{"formula": "Au2Cs2SSe3", "sg": "Amm2", "xc": "GGA-PBEsol", "formation energy [eV/atom]": -0.61}
{"formula": "Al4As3Bi", "sg": "Amm2", "xc": "AM05", "formation energy [eV/atom]": -0.21}
{"formula": "strontium yttrate", "sg": "Fd-3m", "xc": "DFT-LDA", "formation energy [eV/atom]": -3.69}
{"formula": "Au2In2CuSb", "sg": "R3m", "xc": "r2SCAN meta-GGA", "formation energy [eV/atom]": -0.09}
{"formula": "YNbO4", "sg": "Cmc21", "xc": "HSE06 hybrid DFT", "formation energy [eV/atom]": -3.21}
{"formula": "Zr2Pd2AlSb", "sg": "I-42d", "xc": "r2SCAN meta-GGA", "formation energy [eV/atom]": -0.86}
{"formula": "cubic indium digermanate", "xc": "r2SCAN meta-GGA", "formation energy [eV/atom]": -1.84}
{"formula": "AgAuCa", "sg": "Imm2", "xc": "PET-OMAD-S (machine-learned potential)", "formation energy [eV/atom]": -0.49}
{"formula": "ClI2Sc", "sg": "C2/m", "xc": "rev-vdW-DF2", "formation energy [eV/atom]": -1.87}
{"formula": "Cu3Zn", "sg": "P-6m2", "xc": "r2SCAN meta-GGA", "formation energy [eV/atom]": -0.02, "experimental value": "Cu3Zn (phase not stated): formation enthalpy = -30.1 kJ/mol (298 K)"}
{"formula": "Al2Cu2Rh", "sg": "P3m1", "xc": "PET-MAD-S 1.6 (machine-learned potential)", "formation energy [eV/atom]": -0.39}
{"formula": "C2Cr2Sr", "sg": "I4/mmm", "xc": "SCAN", "remark": "doubtful: it includes the strain energy of another functional's geometry", "formation energy [eV/atom]": 0.02}
{"formula": "Ga2In3N6Sc", "sg": "P3m1", "xc": "MACE-MPA-0+D3(BJ) (machine-learned potential)", "formation energy [eV/atom]": -0.47}
{"formula": "RuSiV", "sg": "I4mm", "xc": "HSE06 hybrid DFT", "remark": "doubtful: it includes the strain energy of another functional's geometry", "formation energy [eV/atom]": -0.59}
{"formula": "Ag2CaSn", "sg": "P4/mmm", "xc": "GGA-PBEsol", "formation energy [eV/atom]": -0.27}
{"formula": "Al3As3Si3SeS2", "sg": "P31m", "xc": "SCAN+rVV10", "formation energy [eV/atom]": -0.54}
{"formula": "CaCu4Cd", "sg": "F-43m", "xc": "MACE-MPA-0 (machine-learned potential)", "formation energy [eV/atom]": -0.14}
{"formula": "MgNSc3", "sg": "Pm-3m", "xc": "PET-OMAD-S (machine-learned potential)", "formation energy [eV/atom]": -0.92}
{"formula": "dolomite-type C2CdMgO6", "sg": "R-3", "xc": "MACE-MPA-0+D3(BJ) (machine-learned potential)", "formation energy [eV/atom]": -1.91}
{"formula": "AgAl2CuO4", "sg": "P-6m2", "xc": "rMS-RPBEl", "formation energy [eV/atom]": -1.89}
{"formula": "Mg2Rh4ZnSi", "sg": "P4/mmm", "xc": "r2SCAN+rVV10", "remark": "doubtful: it includes the strain energy of another functional's geometry", "formation energy [eV/atom]": -0.68}
{"formula": "NSc3Zn", "sg": "Pm-3m", "xc": "DFT-LDA", "formation energy [eV/atom]": -1.15}
{"formula": "BrILa2Pt2", "sg": "C2/m", "xc": "vdW-DF3-opt1", "formation energy [eV/atom]": -1.54}
{"formula": "MgRh2Zn", "sg": "P4/mmm", "xc": "MS-PBEl", "formation energy [eV/atom]": -0.40}